a-InGaZnO₄ (low density, 5.24 g/cc), In atom (neighbours O at 2.10, 2.10, 2.11, 2.18 and 2.19 Å; nearest metal Zn at 2.96 Å), non-defective cell, melt-quench realization 8
functional: r2SCAN ΔSCF
remark: not checked against measurements; a learned potential made the glass
XPS chemical shift ΔE_b of the In 3d level relative to its mean in the defect-free film: -0.36 eV